r²SCAN+rVV10//rev-vdW-DF2 run on surface reaction Al(N(CH₃)₂)3Cl(ads) → Al(N(CH₃)₂)3(ads) + Cl(ads) on Al₃Ta(110) with Al termination (remark: this method puts whole depositions too far uphill) finished: ΔrE for separately adsorbed species = -0.29 eV
r²SCAN+rVV10//rev-vdW-DF2 run on elementary step COH* + * → CO* + H* on tetragonal WSi₂(112) with Si termination (remark: not checked against measurements) finished: ΔrE for separately adsorbed species = -0.50 eV
ωB97M-V//r²SCAN+rVV10 run on amorphous HfO2 with 6.7 OH per nm², reaction [C5H7O2]* + Hf(OtBu)4 → OtBu* + [C5H7O2]Hf(OtBu)3* (Hf(OtBu)4 = tetrakis(tert-butoxo)hafnium) at a full inhibitor layer of acetylacetone (enol) (bound by Hacac + OH* → C5H7O2* + H2O; 3.3 per nm²), 1.19 nm² cell (remark: not checked against measurements; a product has no bond to the surface, and might desorb; one patch of a glass that a learned potential made) finished: reaction energy before product desorption, relative to the separated reactants = -0.94 eV
ωB97M-V//r²SCAN+rVV10 run on amorphous Si₃N₄ with surface densities of 4.3 NH₂ and 4.3 NH per nm², reaction N-H* + SiMe3(NEt2) → N-SiMe3* + HNEt2 (SiMe3(NEt2) = (diethylamino)trimethylsilane), 1.16 nm² cell (remark: not checked against measurements; its edge-sharing tetrahedra may be unusually reactive; one patch of a glass that a learned potential made; the slab has a lower form) finished: reaction energy before product desorption, relative to the separated reactants = -1.11 eV, reaction energy including product desorption, relative to the separated reactants = -0.41 eV, ΔE_rxn (separated reactants → separated products, surface annealed) = -0.54 eV, product desorption energy = 0.70 eV
rev-vdW-DF2 run on the reaction Mo(CH3NCH2)(N(CH3)2)3* → Mo(N(CH3)2)3* + CH3NCH2* on Mo(110) (remark: this method puts whole depositions too far uphill) finished: ΔrE for separately adsorbed species = -1.15 eV
rev-vdW-DF2 run on reaction Cu(acac)* + O* → Cu* + CH3C(O)2CHC(CH3)O* on Cu(111), acac: acetylacetonate (remark: this method puts whole depositions too far uphill) finished: ΔrE for separately adsorbed species = 0.86 eV
rev-vdW-DF2 run on reaction Al(acac)(CH3)2* → Al(acac)(CH3)* + CH3* on Al/Sc-terminated Al3Sc(111), acac: acetylacetonate (remark: this method puts whole depositions too far uphill) finished: ΔrE for separately adsorbed species = -0.04 eV
rev-vdW-DF2//r²SCAN+rVV10 run on amorphous SiO₂ surface bearing 4.1 OH groups per nm², reaction O-H* + MoO2Cl2 → O-MoO2Cl* + HCl at a full inhibitor layer of butanoic acid (bound by nPrCOOH + OH* → C4H7O2* + H2O; 3.4 per nm²), 1.45 nm² cell (remark: not checked against measurements; one patch of a glass that a learned potential made; the separated products may be too high; the slab has a lower form) finished: reaction energy including product desorption, relative to the separated reactants = 0.87 eV
rev-vdW-DF2 run on the reaction AlH(CH3)F* → AlH(CH3)* + F* on Al-terminated γ-TiAl(110) (remark: this method puts whole depositions too far uphill) finished: ΔrE for separately adsorbed species = 0.37 eV
r²SCAN+rVV10 run on bare TiN(100), reaction [C2H5O]* + HfCl4 → Cl* + [C2H5O]HfCl3 at a full inhibitor layer of ethanol (bound by EtOH → C2H5O* + ½ H2; 6.7 per nm²), 1.78 nm² cell (remark: not checked against measurements; in the adsorbed product the ligand only bridges to the surface) finished: reaction energy before product desorption, relative to the separated reactants = 0.46 eV
rev-vdW-DF2 run on reaction RuO(PhEt)* → RuO* + PhEt* on Ru(10-15), PhEt: ethylbenzene (remark: this method puts whole depositions too far uphill) finished: ΔrE for separately adsorbed species = -0.36 eV
r²SCAN+rVV10 run on clean MgO(100), etch step *OH + *OH → *O + H2O(g) (H2O forming from OH and a neighbouring OH; once the site has reacted with 2 HCl), 1.41 nm² cell (remark: not checked against measurements; the initial surface may have a lower form) finished: energy change on reaction to the separated products = 1.77 eV, reaction energy (to the adsorbed products, before desorption) = 1.83 eV